Simulation summary

r²SCAN gives MoTa2VO8 [Cm] (-1% biaxial strain in the (001) plane) a largest on-site spin moment of 1.632 Bohr magnetons.